First-principles data

Within DFT-LDA, an NbOI2-type monolayer of NbOBr2 (at +1% biaxial strain, uniform polarization reversal at fixed lattice) (remark: not checked against measurements) is found to have a switching barrier of 5.88 meV per 8-atom cell.